Simulation summary

Task: estimate the vdW-DF2 result for imidazole adsorbed on TiN(111), with a full layer of O in the places of the next N (molecular adsorption, coverage 1.08 nm⁻²) (remark: an idealized termination; a bond of the surface opens).
Answer: closest bonding distance of adsorbate N to surface Ti 2.15 Å